First-principles data

crystal	symmetry	system	functional	remark	result
rhombohedral barium titanate	-	Fe substituting for Ba	r2SCAN with HSE06 band edges	a further charge may be stable; this method missed its lab check	most positive stable charge state 2 e; lowest value of q among the stable charge states 0.00 e
ordered In0.75Al0.25As	P-43m, cubic	Sn substituting for In, ordered alloy	r2SCAN+rVV10 with HSE06 band edges	this method missed its lab check	most positive stable charge state 1 e; lowest value of q among the stable charge states 0.00 e
YAl3N4	Cm, monoclinic	Ga substituting for Y, ordered alloy	DD-RSH-CAM	the carriers may be the host's own; a charge may not be stable	most positive stable charge state 2 e
tungstenite (tungsten disulfide)	P63/mmc, hexagonal	Au substituting for W	HSE06	-	most positive stable charge state 0.00 e